DFT results

We ran derived from AMSET without the carriers' screening of phonons (r2SCAN's bands fitted to HSE06's, with spin-orbit coupling), and from the phonons' Boltzmann equation (r2SCAN) on MgBeSi₂P₄ (space group I4̄, #82) and found that its peak figure of merit with holes at 900 K for the lattice scaled from 300 K is 0.296.